Simulation summary

According to PBEsol on r²SCAN+rVV10 geometries, an isolated slab with 6 metal-atom layers built from bulk P21/c HfO$_{2}$ in the (100) orientation (2 × (O → 2 F) per face per cell, cell area 27 Å²) (remark: not checked against measurements) has a surface energy σ (mean of both faces, relative to the crystal and free HF and H2O at 0 K) of -0.7 J/m2, a relative energy ΔE with the bulk m-phase (P21/c) and isolated HF and H$_{2}$O at 0 K as reference states of -208.5 meV per cation, an oxygen-to-fluorine substitution energy of the bare film per O replaced by 2 F (reactant HF, byproduct H$_{2}$O, negative if favorable) of -2.166 eV and a magnitude of the vacuum-level step across the film of 0.00 eV. According to r²SCAN on r²SCAN+rVV10 geometries, an isolated slab with 8 metal-atom layers built from bulk P21/c ZrO$_{2}$ in the (110) orientation (1-by-2 cell, both faces clean) (remark: not checked against measurements) has a surface energy σ (mean of both faces) of 1.5 J/m2, an E − E(bulk monoclinic P21/c) of 448.1 meV per cation and a magnitude of the vacuum-level step across the film of 0.00 eV. At the PBEsol on r²SCAN+rVV10 geometries level, a free-standing (100) slab of antipolar orthorhombic (Pbca) Hf$_{0.5}$Zr$_{0.5}$O$_{2}$ with 6 cation layers (indices based on a 10.0 × 5.2 × 5.1 Å unit cell, alternating Hf/Zr layers, 1 substitution(s) of 2 F for one O per 27 Å² on each side) (remark: not checked against measurements) shows a surface energy σ (mean of both faces, relative to the crystal and free HF and H2O at 0 K) of 0.4 J/m2, a relative energy ΔE with the bulk m-phase (P21/c) and isolated HF and H$_{2}$O at 0 K as reference states of 150.0 meV per cation, a bulk energy of the parent phase with respect to monoclinic P21/c bulk of 40.9 meV per cation, an oxygen-to-fluorine substitution energy of the bare film per O replaced by 2 F (reactant HF, byproduct H$_{2}$O, negative if favorable) of -2.374 eV and a magnitude of the vacuum-level step across the film of 0.00 eV.